formula & space group & method & remark & result & experimental value \\
\hline
tetragonal AlAsBiIn & No. 115 & PBEsol & - & Hill shear modulus 22.03 GPa; Hill Young's modulus E_H 57.47 GPa; elastic constant C11 83.25 GPa; elastic constant C12 26.38 GPa; elastic constant C13 38.02 GPa; elastic constant C33 69.89 GPa & - \\
tetragonal CaGa2Te4 & No. 111 & PET-OMat-S (machine-learned potential) & - & Hill shear modulus 3.64 GPa; Hill Young's modulus E_H 10.40 GPa; elastic constant C11 33.39 GPa; elastic constant C12 28.47 GPa; elastic constant C13 16.31 GPa; elastic constant C33 29.60 GPa & - \\
tetragonal Br2Cl4Cs2Se & No. 139 & WC & - & Hill shear modulus 7.96 GPa; Hill Young's modulus E_H 19.80 GPa; elastic constant C11 24.43 GPa; elastic constant C12 6.20 GPa; elastic constant C13 8.95 GPa & - \\
orthorhombic CuLa2Si & No. 47 & MACE-MPA-0 (machine-learned potential) & doubtful: it relaxed to a cell whose proportions differ from the given one's by over 8% & Hill shear modulus 7.44 GPa; Hill Young's modulus E_H 21.19 GPa; Hill-averaged Poisson ratio 0.425; aggregate compressional wave velocity V_P 3.040 km/s; transverse sound velocity v_t of the polycrystalline aggregate 1.100 km/s; θ_D^el 127.3 K & - \\
trigonal BeS2SeZn2 & No. 156 & PET-MAD-S 1.6 (machine-learned potential) & - & Hill shear modulus 38.42 GPa; Hill Young's modulus E_H 98.38 GPa; elastic constant C11 127.5 GPa; elastic constant C12 48.34 GPa; elastic constant C13 40.89 GPa; elastic constant C33 158.3 GPa & - \\
La3YTeSe3At4 & Cm & rVV10 & - & Hill shear modulus 7.49 GPa; Hill Young's modulus E_H 20.41 GPa; highest phonon frequency at q = 0 for the cell used in the calculation 173.2 cm-1; ΔE_mix vs. Cm La4TeSe3At4 and Cm Y4TeSe3At4 11.18 meV/atom; Hill-averaged Poisson ratio 0.363; directionally averaged hole effective mass (harmonic mean) 0.511 m₀ & - \\
Cd2HgZnS4 & R3m & PET-OMat-S (machine-learned potential) & - & Hill shear modulus 19.07 GPa; Hill Young's modulus E_H 51.22 GPa; elastic constant C11 82.49 GPa; elastic constant C12 39.90 GPa; elastic constant C13 36.78 GPa; elastic constant C33 97.45 GPa & - \\
InAlPSb & P2221 & PET-OMAD-S (machine-learned potential) & - & Hill shear modulus 26.40 GPa; Hill Young's modulus E_H 68.66 GPa; Hill-averaged Poisson ratio 0.300; calculated Vickers hardness (empirical relation) 3.987 GPa; aggregate compressional wave velocity V_P 4.512 km/s; transverse sound velocity v_t of the polycrystalline aggregate 2.410 km/s & - \\
orthorhombic HgTe3Zn2 & No. 44 & PET-OMAD-S+D3(BJ) (machine-learned potential) & - & Hill shear modulus 18.15 GPa; Hill Young's modulus E_H 48.69 GPa; Hill-averaged Poisson ratio 0.341; aggregate compressional wave velocity V_P 3.316 km/s; transverse sound velocity v_t of the polycrystalline aggregate 1.629 km/s; θ_D^el 177.5 K & - \\
rhombohedral Mg2Pd3Sn2 & No. 160 & PET-OMAD-S (machine-learned potential) & - & Hill shear modulus 41.09 GPa; Hill Young's modulus E_H 108.0 GPa; elastic constant C11 159.2 GPa; elastic constant C12 79.11 GPa; elastic constant C13 57.98 GPa; elastic constant C33 163.7 GPa & - \\
tetragonal KN2Ta & No. 122 & PET-MAD-S 1.6 (machine-learned potential) & - & Hill shear modulus 21.74 GPa; Hill Young's modulus E_H 57.42 GPa; elastic constant C11 105.7 GPa; elastic constant C12 26.21 GPa; elastic constant C13 38.53 GPa; elastic constant C33 67.35 GPa & - \\
tetragonal ordered Ta0.5Nb0.5C & No. 141 & PET-OMat-S (machine-learned potential) & - & Hill shear modulus 169.5 GPa; Hill Young's modulus E_H 428.3 GPa; elastic constant C11 624.1 GPa; elastic constant C12 143.8 GPa; elastic constant C13 140.2 GPa; elastic constant C33 621.9 GPa & - \\
MoIrCuAl3 & P2/m & SevenNet-0 (machine-learned potential) & - & Hill shear modulus 44.09 GPa; Hill Young's modulus E_H 118.7 GPa; Hill-averaged Poisson ratio 0.346; aggregate compressional wave velocity V_P 5.160 km/s; transverse sound velocity v_t of the polycrystalline aggregate 2.505 km/s; θ_D^el 325.7 K & - \\
tetragonal ordered MgSe0.5Te0.5 & No. 123 & PET-OMat-S (machine-learned potential) & - & Hill shear modulus 35.39 GPa; Hill Young's modulus E_H 87.44 GPa; elastic constant C11 103.5 GPa; elastic constant C12 31.45 GPa; elastic constant C13 29.64 GPa; elastic constant C33 107.3 GPa & - \\
orthorhombic GeRu3Si3Zr2 & No. 38 & MACE-MPA-0 (machine-learned potential) & - & Hill shear modulus 59.97 GPa; Hill Young's modulus E_H 162.1 GPa; Hill-averaged Poisson ratio 0.351; aggregate compressional wave velocity V_P 5.890 km/s; transverse sound velocity v_t of the polycrystalline aggregate 2.819 km/s; θ_D^el 376.8 K & - \\
Ti2VRh & P4/mmm & PET-OMat-S (machine-learned potential) & - & Hill shear modulus 57.98 GPa; Hill Young's modulus E_H 155.0 GPa; elastic constant C11 211.1 GPa; elastic constant C12 150.4 GPa; elastic constant C13 114.3 GPa; elastic constant C33 243.3 GPa & - \\
Zr8CuAgGa2 & P422 & PET-OMat-S (machine-learned potential) & - & Hill shear modulus 26.29 GPa; Hill Young's modulus E_H 72.25 GPa; highest phonon frequency at q = 0 for the cell used in the calculation 238.6 cm-1; ΔE_mix vs. I422 Zr4CuGa and I422 Zr4AgGa -0.301 meV/atom; Hill-averaged Poisson ratio 0.374; aggregate compressional wave velocity V_P 4.305 km/s & - \\
orthorhombic Al2GaInSb4 & No. 38 & PBEsol & - & Hill shear modulus 26.45 GPa; Hill Young's modulus E_H 67.49 GPa; Hill-averaged Poisson ratio 0.276; calculated Vickers hardness (empirical relation) 3.994 GPa; aggregate compressional wave velocity V_P 4.152 km/s; transverse sound velocity v_t of the polycrystalline aggregate 2.310 km/s & - \\
hexagonal AsBiLi6 & No. 187 & PBEsol & - & Hill shear modulus 24.61 GPa; Hill Young's modulus E_H 58.29 GPa; elastic constant C11 74.73 GPa; elastic constant C12 19.65 GPa; elastic constant C13 1.89 GPa & - \\
triclinic Br3H2I2In & No. 1 & MACE-MPA-0+D3(BJ) (machine-learned potential) & - & Hill shear modulus 4.03 GPa; Hill Young's modulus E_H 9.92 GPa; highest phonon frequency at q = 0 for the cell used in the calculation 1852 cm-1; ΔE_mix vs. P1 H2InI5 and P1 H2InBr5 6.615 meV/atom; Hill-averaged Poisson ratio 0.230 & - \\
Hf2N2S & P63/mmc & PET-MAD-S 1.6 (machine-learned potential) & - & Hill shear modulus 61.86 GPa; Hill Young's modulus E_H 165.4 GPa; elastic constant C11 270.3 GPa; elastic constant C12 169.0 GPa; elastic constant C13 93.40 GPa; elastic constant C33 275.8 GPa & - \\
tetragonal yttrium niobate & No. 141 & MACE-MPA-0 (machine-learned potential) & - & Hill shear modulus 27.54 GPa; Hill Young's modulus E_H 76.87 GPa; elastic constant C11 215.0 GPa; elastic constant C12 74.15 GPa; elastic constant C13 76.35 GPa; elastic constant C33 224.1 GPa & - \\
orthorhombic Cd2Mg2SSe3 & No. 44 & PBEsol & - & Hill shear modulus 38.55 GPa; Hill Young's modulus E_H 97.94 GPa; highest phonon frequency at q = 0 for the cell used in the calculation 240.7 cm-1; ΔE_mix vs. I41/amd MgCdS2 and I41/amd MgCdSe2 8.848 meV/atom; Hill-averaged Poisson ratio 0.270; aggregate compressional wave velocity V_P 4.746 km/s & - \\
orthorhombic Nb2Pt3 & No. 71 & MACE-MPA-0 (machine-learned potential) & - & Hill shear modulus 96.78 GPa; Hill Young's modulus E_H 253.1 GPa; Hill-averaged Poisson ratio 0.308; aggregate compressional wave velocity V_P 4.716 km/s; transverse sound velocity v_t of the polycrystalline aggregate 2.486 km/s; θ_D^el 326.0 K & - \\
Sc4HfZrCo6 & I4/mmm & MACE-MPA-0 (machine-learned potential) & - & Hill shear modulus 58.70 GPa; Hill Young's modulus E_H 151.8 GPa; highest phonon frequency at q = 0 for the cell used in the calculation 261.0 cm-1; ΔE_mix vs. P4/mmm Sc2ZrCo3 and P4/mmm Sc2HfCo3 0.931 meV/atom; Hill-averaged Poisson ratio 0.293; aggregate compressional wave velocity V_P 5.293 km/s & - \\
orthorhombic AlCuNi2 & No. 47 & MACE-MPA-0 (machine-learned potential) & - & Hill shear modulus 55.38 GPa; Hill Young's modulus E_H 148.9 GPa; ΔE relative to P4/mmm 34.50 meV/atom; Hill-averaged Poisson ratio 0.345; aggregate compressional wave velocity V_P 5.626 km/s; transverse sound velocity v_t of the polycrystalline aggregate 2.740 km/s & - \\
rhombohedral CGaHf2 & No. 160 & PET-OMAD-S (machine-learned potential) & - & Hill shear modulus 82.15 GPa; Hill Young's modulus E_H 203.6 GPa; elastic constant C11 251.5 GPa; elastic constant C12 73.70 GPa; elastic constant C13 75.26 GPa; elastic constant C33 219.9 GPa & - \\
monoclinic Ba2O5W & No. 15 & MACE-MPA-0 (machine-learned potential) & - & Hill shear modulus 37.72 GPa; Hill Young's modulus E_H 97.35 GPa; highest phonon frequency at q = 0 for the cell used in the calculation 795.3 cm-1; Hill-averaged Poisson ratio 0.290; aggregate compressional wave velocity V_P 4.434 km/s; transverse sound velocity v_t of the polycrystalline aggregate 2.410 km/s & - \\
tetragonal MgNb2Rh3 & No. 123 & PET-OMat-S (machine-learned potential) & - & Hill shear modulus 58.83 GPa; Hill Young's modulus E_H 157.0 GPa; elastic constant C11 229.6 GPa; elastic constant C12 113.9 GPa; elastic constant C13 129.8 GPa; elastic constant C33 217.2 GPa & - \\
trigonal As2ClFO6Ti & No. 143 & SevenNet-l3i5+D3(BJ) (machine-learned potential) & - & Hill shear modulus 15.76 GPa; Hill Young's modulus E_H 35.36 GPa; highest phonon frequency at q = 0 for the cell used in the calculation 901.4 cm-1; Hill-averaged Poisson ratio 0.122 & - \\
hexagonal lead telluride & No. 194 & PBEsol & - & Hill shear modulus 20.26 GPa; Hill Young's modulus E_H 52.47 GPa; elastic constant C11 54.39 GPa; elastic constant C12 30.33 GPa; elastic constant C13 36.66 GPa; elastic constant C33 75.64 GPa & PbTe (Fm-3m): shear modulus = 21.1 GPa (300 K, ultrasonic pulse-echo), Young's modulus = 58 GPa \\
hexagonal CuGaLu & No. 194 & PET-OMAD-S (machine-learned potential) & - & Hill shear modulus 44.47 GPa; Hill Young's modulus E_H 113.3 GPa; elastic constant C11 173.6 GPa; elastic constant C12 71.94 GPa; elastic constant C13 48.69 GPa; elastic constant C33 102.6 GPa & - \\